Within r2SCAN+rVV10//rev-vdW-DF2, SiHBr* → SiH* + Br* on the Si/Ti-terminated C54-TiSi₂(131) surface (lattice parameters a < b < c) (remark: not checked against measurements) is found to have a surface reaction energy ΔE, each adsorbate in its own cell of -0.54 eV. Within RPBE//rev-vdW-DF2, the bond scission of adsorbed CH₃C(CH₂)OH that gives CH₃C(CH)OH* and H* on ruthenium (0001) (remark: not checked against measurements) is found to have a surface reaction energy ΔE, each adsorbate in its own cell of -0.36 eV. surface decomposition of Al(C₂H₅)₂Cl* to Al(C₂H₅)₂* + Cl* on the Al termination of Al₃Ta(110) was studied in optB88-vdW//rev-vdW-DF2 (remark: this method puts whole depositions too far uphill), where its surface reaction energy ΔE, each adsorbate in its own cell equals 0.46 eV. Within r2SCAN+rVV10, the reaction RuCpEt(CO)2 → Ru(C5H5)Et(CO)* + CO (RuCpEt(CO)2 = dicarbonyl(cyclopentadienyl)(ethyl)ruthenium) at a full inhibitor layer of acetic acid (bound by AcOH + NH2* → C2H3O2* + NH3; 4.3 per nm²) on amorphous Si₃N₄ surface with 4.3 NH₂ nm⁻² and 4.3 NH nm⁻² (A = 1.16 nm² per cell) (remark: not checked against measurements; its edge-sharing tetrahedra may be unusually reactive; one patch of a glass that a learned potential made; the slab has a lower form) is found to have an E(adsorbed products) − E(separated reactants) of 2.22 eV and an energy of the separated products relative to the separated reactants of 2.26 eV. The reaction O-H* + MoCl5 → O-MoCl4* + HCl at a full inhibitor layer of methanesulfonic acid (bound by MeSO3H + OH* → CH3SO3* + H2O; 3.4 per nm²), less one molecule per cell, on non-crystalline SiO₂ with 4.1 surface OH groups per square nanometer (A = 1.45 nm² per cell) was studied in rev-vdW-DF2//r2SCAN+rVV10 (remark: not checked against measurements; one patch of a glass that a learned potential made; the slab has a lower form), where its E(adsorbed products) − E(separated reactants) equals 0.78 eV. Within r2SCAN+rVV10//rev-vdW-DF2, the reaction HCOO* → CO2* + H* on Co(0001) (remark: not checked against measurements) is found to have a surface reaction energy ΔE, each adsorbate in its own cell of 0.30 eV. Within RPBE//rev-vdW-DF2, the reaction PH3* → PH2* + H* on Si-terminated CoSi2(111) (remark: not checked against measurements) is found to have a surface reaction energy ΔE, each adsorbate in its own cell of -0.12 eV. Within r2SCAN+rVV10, the reaction thiophene → C4H4S* (with its ring open) on clean (111) surface of copper (A = 0.88 nm² per cell) (remark: not checked against measurements) is found to have an E(adsorbed products) − E(separated reactants) of -0.92 eV. Within RPBE//rev-vdW-DF2, the bond scission of adsorbed CHC(O)O that gives CC(O)O* and H* on molybdenum (110) (remark: not checked against measurements) is found to have a surface reaction energy ΔE, each adsorbate in its own cell of 0.01 eV. Within rev-vdW-DF2//r2SCAN+rVV10, the reaction HfCp(NMe2)3 → C11H22HfN3* + H* (by C-H scission; HfCp(NMe2)3 = (cyclopentadienyl)tris(dimethylamido)hafnium) at a full inhibitor layer of ethanol (bound by EtOH → C2H5O* + ½ H2; 6.7 per nm²) on clean (110) surface of tungsten (A = 1.48 nm² per cell) (remark: not checked against measurements; a product has no bond to the surface, and might desorb) is found to have an E(adsorbed products) − E(separated reactants) of 0.48 eV. The reaction Al-O + HF → Al-F + H-O of one molecule with one Al-O bond in vitreous Al₂SiO₅ (at one representative 1.8 Å Al–O bond, attacked Al coordinated by 4 O, leaving O by 1 Si and 2 Al at 92° and 138° to that bond) was studied in r2SCAN on r2SCAN+rVV10 geometries (remark: the same calculation in r2SCAN+rVV10 missed its lab check on reaction energies; a learned potential made the glass; the search is unsure in glasses with a metal), where its reaction energy relative to the gas-phase molecule and the pristine glass (negative = exothermic) equals 0.25 eV. The reaction [C4H10N]* + Hf(NMe2)4 → NMe2* + [C4H10N]Hf(NMe2)3 (Hf(NMe2)4 = tetrakis(dimethylamido)hafnium) at a full inhibitor layer of butylamine (bound by BuNH2 + OH* → C4H10N* + H2O; 4.2 per nm²), less one molecule per cell, on amorphous HfO2 with 6.7 OH per nm² (1.19 nm² cell) was studied in ωB97M-V//r2SCAN+rVV10 (remark: not checked against measurements; one patch of a glass that a learned potential made), where its energy of the separated products relative to the separated reactants equals 0.41 eV. Within r2SCAN+rVV10//rev-vdW-DF2, the reaction CH3C(CH)OH* → CH3C(C)OH* + H* on Rh(211) (remark: not checked against measurements; the slab's lower magnetic state isn't used) is found to have a surface reaction energy ΔE, each adsorbate in its own cell of -0.44 eV. Within rev-vdW-DF2, the reaction Al(C2H5)(EtCp)* → Al(EtCp)* + C2H5* on Al-terminated RuAl(100) (remark: this method puts whole depositions too far uphill) is found to have a surface reaction energy ΔE, each adsorbate in its own cell of 0.39 eV. Within r2SCAN+rVV10, the etch step *SnF + *O + HF(g) + H2O(g) → *SnF-F + *O-H + H2O(g) (HF splitting its H-F bond over SnF and O, with H2O as the proton's relay) on SnO₂(110) (rutile, fluorinated, terminal F: 4.7 nm⁻², bridging F: 4.7 nm⁻²) (surface area of 1.29 nm² per cell) (remark: not checked against measurements; other bonds change too; sensitive to the slab's thickness) is found to have a most favorable ΔEr among the sites examined, with reactants and products both at infinite separation of 0.98 eV. the reaction Mo((CH3)3CN)2* → Mo(CH3C(CH2)(CH3)N)((CH3)3CN)* + H* on Mo/N-terminated β-Mo2N(001) was studied in RPBE//rev-vdW-DF2 (remark: this method puts whole depositions too far uphill; the program warned about an electronic state), where its surface reaction energy ΔE, each adsorbate in its own cell equals 0.20 eV. The reaction CH3* + H* → CH4(g) (recombinative desorption) at two bonded surface atoms (Si-CH3 and Ge-H) on otherwise H-covered Si(110) (1.25 nm² cell) was studied in rev-vdW-DF2//r2SCAN+rVV10 (remark: not checked against measurements), where its net reaction energy to the desorbed, separated products equals 1.24 eV, its ΔE(ads. products), pre-desorption reaction energy equals 1.09 eV and its energy needed to release the adsorbed product into the gas phase equals 0.15 eV. the surface reaction N₂_ads → 2 N_ads at the Ni/Si-terminated (111) surface of NiSi was studied in optB88-vdW//rev-vdW-DF2 (remark: not checked against measurements), where its surface reaction energy ΔE, each adsorbate in its own cell equals -1.23 eV. Within r2SCAN+rVV10//rev-vdW-DF2, the reaction Ir(acac)3* → Ir(CH3C(O)CHC(CH2)O)(acac)2* + H* on Si-terminated IrSi(011) (axes b < a < c) (acac: acetylacetonate) (remark: this method puts whole depositions too far uphill) is found to have a surface reaction energy ΔE, each adsorbate in its own cell of -1.82 eV. AlH(acac)* → AlH* + acac* on IrAl(110) (Al/Ir termination) (acac: acetylacetonate) was studied in r2SCAN+rVV10//rev-vdW-DF2 (remark: this method puts whole depositions too far uphill; a bond is so stretched that an adsorbate may be little more than its pieces), where its surface reaction energy ΔE, each adsorbate in its own cell equals 1.62 eV. Within rev-vdW-DF2, CH₃CHCHC(CH₃)O(ads) → CH₃CCHC(CH₃)O(ads) + H(ads) on Al₃Sc(111) with mixed Al/Sc termination (remark: not checked against measurements) is found to have a surface reaction energy ΔE, each adsorbate in its own cell of -0.17 eV. the reaction CH₃C(C)CCH₃* → CH₃C(C)CCH₂* + H* on Ru/Si-terminated CsCl-type RuSi(110) was studied in r2SCAN+rVV10//rev-vdW-DF2 (remark: not checked against measurements), where its surface reaction energy ΔE, each adsorbate in its own cell equals 0.25 eV. Within ωB97M-V//r2SCAN+rVV10, the reaction NH2* + Hacac → acac* + NH3 (Hacac = acetylacetone (enol)) on AlN(0001) slab in which three of every four top aluminum atoms carry NH₂ and the fourth carries NH₃ (A = 1.00 nm² per cell) (remark: not checked against measurements; the polar slab has an unscreened field) is found to have an energy of the separated products relative to the separated reactants of 0.59 eV. Within rev-vdW-DF2, splitting of CH₂CH* into CH₂* + CH* on the mixed nitrogen/titanium-terminated TiN(100) surface (remark: not checked against measurements) is found to have a surface reaction energy ΔE, each adsorbate in its own cell of 1.62 eV. Within optB88-vdW//rev-vdW-DF2, the reaction Ni(dmap)* + O* → Ni(CH3N(CH3)CH2C(CH3)O)* + OH* on Ni(111) (dmap: 1-dimethylamino-2-propoxide) (remark: this method puts whole depositions too far uphill) is found to have a surface reaction energy ΔE, each adsorbate in its own cell of 0.35 eV. Within optB88-vdW//rev-vdW-DF2, *CH₃OH → *CH₃ + *OH on the Si-terminated (112) facet of tetragonal-phase MoSi₂ (remark: not checked against measurements) is found to have a surface reaction energy ΔE, each adsorbate in its own cell of -2.25 eV. the reaction AlH(acac)* → AlH* + acac* on Al-terminated θ-CuAl2(001) (acac: acetylacetonate) was studied in rev-vdW-DF2 (remark: this method puts whole depositions too far uphill; the surface itself rearranges), where its surface reaction energy ΔE, each adsorbate in its own cell equals 0.27 eV. The reaction H* + H* → H2(g) (recombinative desorption) at two bonded surface atoms (Ge-H and Ge-H) on hydrogen-covered germanium (110) surface (A = 1.36 nm² per surface cell) was studied in RPBE//r2SCAN+rVV10 (remark: not checked against measurements), where its net reaction energy to the desorbed, separated products equals 0.83 eV, its ΔE(ads. products), pre-desorption reaction energy equals 0.87 eV and its energy needed to release the adsorbed product into the gas phase equals -0.04 eV. CoH(PF₃)₄(ads) → Co(PF₃)₄(ads) + H(ads) on CoSi(100) with mixed Co/Si termination was studied in optB88-vdW//rev-vdW-DF2 (remark: this method puts whole depositions too far uphill), where its surface reaction energy ΔE, each adsorbate in its own cell equals -0.12 eV. Within rev-vdW-DF2//r2SCAN+rVV10, the reaction O-H* + Hf(NMe2)4 → O-Hf(NMe2)3* + HNMe2 (Hf(NMe2)4 = tetrakis(dimethylamido)hafnium) at a full inhibitor layer of acetic acid (bound by AcOH + OH* → C2H3O2* + H2O; 4.5 per nm²), less one molecule per cell, on hydroxylated monoclinic ZrO₂(1̄11) with 4.5 bridging OH nm⁻² (A = 1.33 nm² per cell) (remark: not checked against measurements) is found to have an E(adsorbed products) − E(separated reactants) of -1.07 eV and an energy of the separated products relative to the separated reactants of -1.58 eV. Within optB88-vdW//rev-vdW-DF2, the reaction SiH2OC(CH3)(CHC(CH3)(O))* → acac* + SiH2* on Si-terminated PtSi(011) (axes b < a < c) (acac: acetylacetonate) (remark: not checked against measurements) is found to have a surface reaction energy ΔE, each adsorbate in its own cell of 0.50 eV. The reaction Hf-O + HF → Hf-F + H-O of one molecule with one Hf-O bond in vitreous HfAl₂O₅ (at one representative 2.23 Å Hf–O bond, attacked Hf coordinated by 5 O, leaving O by 1 Al and 2 Hf at 100° and 140° to that bond) was studied in PBE0-D3(BJ) on r2SCAN+rVV10 geometries (remark: the same calculation in r2SCAN+rVV10 missed its lab check on reaction energies; a learned potential made the glass; other bonds change too; the search is unsure in glasses with a metal; the molecule falls apart with no barrier), where its reaction energy relative to the gas-phase molecule and the pristine glass (negative = exothermic) equals 0.20 eV.